Computed values

| Compound | Space group | Case | Method | Remark | Result |
|---|---|---|---|---|---|
| La-Cu-Ga compound La2Cu2Ga | Immm | (010)-oriented surface | r2SCAN | - | surface formation energy 0.90 J m⁻² |
| zinc gallium aluminum oxide (ZnGaAlO4) | Cmcm | - | HSE06 | - | calculated band-gap energy 4.09 eV |
| vanadium carbide (V8C7) | P4_332 | - | r2SCAN | - | volume 9.5 Å3/atom |
| calcium platinum germanide (CaPtGe2) | Immm | (001)-oriented surface | r2SCAN | - | WF 3.48 eV |
| PrTi6Sb7O24 | P1 | - | HSE06 | 4f levels left out | calculated band-gap energy 3.52 eV |
| Fe-Co-Sn compound FeCo2Sn2 | Pmma | (010)-oriented surface, slab: large | RPBE | - | RPBE adsorption energy of H2O -0.18 eV; RPBE adsorption energy of NH3 -0.52 eV; ΔE_H2O* − ΔE_NH3* calculated with RPBE 0.344 eV |
| strontium calcium beryllium oxide (Sr9Ca17BeO27) | R3m | - | r2SCAN | - | crystal density 3.97 g/cm³; E_hull (compound itself excluded from the hull) 70 meV/atom; atomisation energy per atom 5.51 eV per atom |
| coesite (SiO2) | C2/c | interstitial S | the study of a defect (r²SCAN, against HSE06's band edges) | - | ΔEf of the defect at midgap under optimal growth conditions for its formation 4.51 eV; energy to form the interstitial from its elemental reservoir at a mid-gap Fermi level 4.51 eV |